First-principles data

| Compound | Symmetry | System | Method | Result |
|---|---|---|---|---|
| orthorhombic Cu4BaAs2 | Cmmm | biaxially strained by +2.4% in the (100) plane, cell otherwise fixed | r²SCAN+SOC | N(E) within ~0.2 eV of EF 0.361 states/eV per atom |
| hexagonal AlTaIn2B8 | P6/mmm | - | MS0 | N(E) within ~0.4 eV of EF 0.260 states/eV per atom |
| rhombohedral ScAgSe2 | R-3m | - | RPA@r²SCAN | E_form -1.23 eV atom⁻¹ |
| rhombohedral V3ScO6 | R3 | - | r2SCAN | lattice parameter a 5.083 Å; cell parameter along the c axis 13.97 Å; crystal density 4.682 g cm⁻³; mean distance to the closest neighbouring atom 1.984 Å |